Simulation summary

Calculations on a substitutional tungsten impurity at the silicon site in 4H-silicon carbide in P63mc (4H, Si(k) site, charge state +1, 1 unpaired electron, free-carrier scattering neglected, defect concentration 1×10²⁰ cm⁻³, directionally averaged) with r2SCAN + T-matrix and Boltzmann transport (remark: this method missed its lab check on dopants that give free carriers; the defect's scattering is probably a little low; leaves out scattering by the defect's spin or reorientation; rough, as its electronic state depends on the k-points) yield a lattice thermal conductivity at 300 K with defect scattering from force-constant changes only of 234 W/m-K. With HSE06 (partly with r2SCAN force constants) + T-matrix and Boltzmann transport, we obtain for a substitutional molybdenum impurity at the boron site in cubic boron arsenide in F-43m (uncharged, spin magnetic moment 1 μ_B) (remark: the same calculation in r2SCAN missed its lab check; leaves out scattering by the defect's spin or reorientation; rough, as its electronic state depends on the k-points) a lattice thermal conductivity at 300 K for a defect concentration of 1 × 10¹⁷ cm⁻³ of 1580 W/m-K, a lattice thermal conductivity (LTC) with 1 × 10^18 defects/cm^3 at T = 300 K of 1260 W/m-K, a lattice thermal conductivity (LTC) with 1 × 10^19 defects/cm^3 at T = 300 K of 506 W/m-K, a lattice contribution to the thermal conductivity at 300 K with 1 × 10²⁰ defects per cm³ of 127 W/m-K and a lattice thermal conductivity κ_L (300 K, 1e21 defects/cm³) of 38.8 W/m-K. Calculations on a substitutional carbon impurity at the tellurium site in cubic zinc telluride (defect charge -2, carrier-phonon scattering not included) with r2SCAN + T-matrix and Boltzmann transport (remark: this method missed its lab check on dopants that give free carriers; the defect's scattering is probably a little low) yield a lattice thermal conductivity at 300 K for a defect concentration of 1 × 10¹⁷ cm⁻³ of 18.1 W/m-K, a lattice thermal conductivity (LTC) with 1 × 10^18 defects/cm^3 at T = 300 K of 17.9 W/m-K, a lattice thermal conductivity (LTC) with 1 × 10^19 defects/cm^3 at T = 300 K of 16.9 W/m-K, a lattice contribution to the thermal conductivity at 300 K with 1 × 10²⁰ defects per cm³ of 11.9 W/m-K and a lattice thermal conductivity κ_L (300 K, 1e21 defects/cm³) of 4.67 W/m-K. With HSE06 (partly with r2SCAN force constants) + T-matrix and Boltzmann transport, we obtain for a substitutional selenium impurity at the oxygen site in corundum (aluminium oxide) (1E20 defects/cm3 of charge +4, Se shifted off its lattice site (interstitial-like, adjacent vacancy), phonon scattering by carriers not included) (remark: the same calculation in r2SCAN missed its lab check on dopants that give free carriers; the defect's scattering is probably a little low) a κ_lat perpendicular to c at 300 K of 21.6 W/m-K and a phonon thermal conductivity parallel to the c-axis at T = 300 K of 22.6 W/m-K. With HSE06 (partly with r2SCAN force constants) + T-matrix and Boltzmann transport, we obtain for a substitutional bismuth impurity at the magnesium site in rock-salt magnesia (1×10²⁰ cm⁻³ of defects in the +3 charge state, neglecting phonon-carrier scattering) (remark: the same calculation in r2SCAN missed its lab check on dopants that give free carriers; the defect's scattering is probably a little low) a lattice thermal conductivity at 300 K with defect scattering from force-constant changes only of 44.5 W/m-K. Calculations on copper at an interstitial site in diamond cubic silicon in Fd-3m (charge-neutral paramagnetic centers with 1 unpaired electron, N_def = 1×10^20 cm^-3) with r2SCAN + T-matrix and Boltzmann transport (remark: this method missed its lab check; leaves out scattering by the defect's spin or reorientation; sensitive to a small gap between the defect's levels) yield a phonon thermal conductivity at 300 K including only the defect's force-constant perturbation and not its mass of 116 W/m-K. Calculations on hydrogen at an interstitial site in cubic zinc(II) selenide (defect charge +1, carrier-phonon scattering not included) with HSE06 (partly with r2SCAN force constants) + T-matrix and Boltzmann transport (remark: the same calculation in r2SCAN missed its lab check on dopants that give free carriers; the defect's scattering is probably a little low; rough, as an atom is too loosely held to be harmonic) yield a lattice thermal conductivity at 300 K for a defect concentration of 1 × 10¹⁷ cm⁻³ of 17.5 W/m-K, a lattice thermal conductivity (LTC) with 1 × 10^18 defects/cm^3 at T = 300 K of 17.3 W/m-K, a lattice thermal conductivity (LTC) with 1 × 10^19 defects/cm^3 at T = 300 K of 15.6 W/m-K, a lattice contribution to the thermal conductivity at 300 K with 1 × 10²⁰ defects per cm³ of 9.85 W/m-K and a lattice thermal conductivity κ_L (300 K, 1e21 defects/cm³) of 3.73 W/m-K. With r2SCAN + T-matrix and Boltzmann transport, we obtain for a substitutional arsenic impurity at the aluminum site in wurtzite aluminum nitride (1×10²⁰ defects per cm³ in the -1 charge state, 1 unpaired spin each, without phonon-carrier scattering, isotropic average) (remark: this method missed its lab check on dopants that give free carriers; the defect's scattering is probably a little low; leaves out scattering by the defect's spin or reorientation) a lattice thermal conductivity at 300 K with a boundary scattering length of 20 nm of 25.5 W/m-K, a lattice thermal conductivity at 300 K with a boundary scattering length of 100 nm of 46.2 W/m-K and a lattice thermal conductivity at 300 K with a boundary scattering length of 1000 nm of 65.6 W/m-K. Calculations on a substitutional chromium impurity at the gallium site in corundum-type gallia (neutral charge state, spin moment 3 μ_B, defect density 1×10²⁰ cm⁻³, orientationally averaged) with HSE06 (partly with r2SCAN force constants) + T-matrix and Boltzmann transport (remark: the same calculation in r2SCAN missed its lab check; leaves out scattering by the defect's spin or reorientation) yield a lattice thermal conductivity at 300 K with a boundary scattering length of 20 nm of 5.57 W/m-K, a lattice thermal conductivity at 300 K with a boundary scattering length of 100 nm of 8.47 W/m-K and a lattice thermal conductivity at 300 K with a boundary scattering length of 1000 nm of 12.3 W/m-K. Calculations on chlorine at an interstitial site in wurtzite gallium(III) nitride in P63mc (charge state +1, free-carrier scattering neglected, defect concentration 1 × 10²⁰ cm⁻³, directionally averaged) with PBEsol (partly with r2SCAN force constants) + T-matrix and Boltzmann transport (remark: the same calculation in r2SCAN missed its lab check on dopants that give free carriers; the defect's scattering is probably a little low) yield a phonon thermal conductivity at 300 K including only the defect's force-constant perturbation and not its mass of 73.4 W/m-K. Calculations on interstitial C in zinc-blende InP in F-43m (neutral, 2 unpaired electrons, 1e20 defects/cm³) with HSE06 (partly with r2SCAN force constants) + T-matrix and Boltzmann transport (remark: the same calculation in r2SCAN missed its lab check; leaves out scattering by the defect's spin or reorientation; rough, as an atom is too loosely held to be harmonic) yield a lattice thermal conductivity at 300 K with a boundary scattering length of 20 nm of 3.95 W/m-K, a lattice thermal conductivity at 300 K with a boundary scattering length of 100 nm of 8.55 W/m-K and a lattice thermal conductivity at 300 K with a boundary scattering length of 1000 nm of 15.7 W/m-K. Calculations on Br on O's site in wurtzite ZnO in P63mc (charge +1, no free-carrier scattering, 1e20 defects/cm³, averaged over directions) with r2SCAN + T-matrix and Boltzmann transport (remark: this method missed its lab check on dopants that give free carriers; the defect's scattering is probably a little low) yield a lattice thermal conductivity at 300 K with a boundary scattering length of 20 nm of 8.83 W/m-K, a lattice thermal conductivity at 300 K with a boundary scattering length of 100 nm of 15.1 W/m-K and a lattice thermal conductivity at 300 K with a boundary scattering length of 1000 nm of 22.3 W/m-K. With HSE06 (partly with r2SCAN force constants) + T-matrix and Boltzmann transport, we obtain for a substitutional cerium impurity at the indium site in indium gallium zinc oxide (ZnInGaO4) in R3m (orientationally averaged, ordered configuration, 1×10²⁰ cm⁻³ defects in the +1 charge state, without scattering by free carriers) (remark: the same calculation in r2SCAN missed its lab check on dopants that give free carriers; the defect's scattering is probably a little low; the real, disordered material conducts heat much less well) a lattice thermal conductivity at 300 K with a boundary scattering length of 20 nm of 5.44 W/m-K, a lattice thermal conductivity at 300 K with a boundary scattering length of 100 nm of 9.60 W/m-K and a lattice thermal conductivity at 300 K with a boundary scattering length of 1000 nm of 16.1 W/m-K. Calculations on a substitutional chromium impurity at the gallium site in zinc-blende gallium(III) arsenide in F-43m (1×10^20 uncharged defects per cm³, each with 3 unpaired electrons) with HSE06 (partly with r2SCAN force constants) + T-matrix and Boltzmann transport (remark: the same calculation in r2SCAN missed its lab check; leaves out scattering by the defect's spin or reorientation; rough, as its electronic state depends on the k-points; rough, as an atom is too loosely held to be harmonic) yield a lattice thermal conductivity at 300 K with a boundary scattering length of 20 nm of 5.90 W/m-K, a lattice thermal conductivity at 300 K with a boundary scattering length of 100 nm of 10.9 W/m-K and a lattice thermal conductivity at 300 K with a boundary scattering length of 1000 nm of 14.8 W/m-K. Calculations on platinum at an interstitial site in zinc-blende GeSi in F-43m (modeled as ordered, uncharged defects at 1E20/cm³) with r2SCAN + T-matrix and Boltzmann transport (remark: this method missed its lab check; may not be converged in the phonon mesh; the real, disordered material conducts heat much less well; rough, as an atom is too loosely held to be harmonic) yield a lattice thermal conductivity at 300 K with a boundary scattering length of 20 nm of 6.79 W/m-K, a lattice thermal conductivity at 300 K with a boundary scattering length of 100 nm of 11.9 W/m-K and a lattice thermal conductivity at 300 K with a boundary scattering length of 1000 nm of 17.0 W/m-K. Calculations on a substitutional molybdenum impurity at the boron site in zinc-blende boron phosphide (uncharged, spin magnetic moment 1 μ_B) with HSE06 (partly with r2SCAN force constants) + T-matrix and Boltzmann transport (remark: the same calculation in r2SCAN missed its lab check; leaves out scattering by the defect's spin or reorientation; rough, as it's largely extrapolated to long waves; rough, as its electronic state depends on the k-points; the force constants are rough) yield a lattice thermal conductivity κ_L (300 K, 1e21 defects/cm³) of 41.8 W/m-K.